DFT results

| Formula | System | Functional | Remark | Result |
|---|---|---|---|---|
| low-cristobalite SiO2(101) (single-silanol coverage: 4.9 nm⁻²) | band of the Si-O stretch of OH bonded to Si (mixed with the motion of the slab's own bonds; bend of OH bonded to Si; the higher in wavenumber of 2 such; 2 modes per cell) at the reacting site after the step O-H* + SiMe3(OEt) → O-SiMe2(OEt)* + CH4, in-plane cell area of 1.6 nm² | DFT-PBEsol | not checked against measurements; the product may have lower forms; rough, from few k-points | infrared intensity (per cell, summed over both in-plane directions) 140 km/mol |
| Si(100)-(2×1) surface made up of H–Si–Si–NH2 dimers with all NH2 groups on one side of the row | band of the symmetric N-H stretch of NH2 bonded to Hf and Si (one mode per cell) at the reacting site after the step N-H* + Hf(NEtMe)4 → N-Hf(NEtMe)3* + HNEtMe, in-plane cell area of 1.2 nm² | r2SCAN+rVV10 | not checked against measurements; the product may have lower forms | infrared intensity (per cell, field normal to the surface) 0.6 km/mol |
| β-Si3N4(0001) with 6.0 OH and 6.0 NH per nm² | band of the N-H stretch of hydrogen-bonded NH bonded to two Si (2 modes per cell) at the reacting site before the step O-H* + HfCl4 → O-HfCl3* + HCl, 1.5 nm² cell | DFT-PBEsol | not checked against measurements; rough, from few k-points | infrared intensity (per cell, summed over both in-plane directions) 1100 km/mol |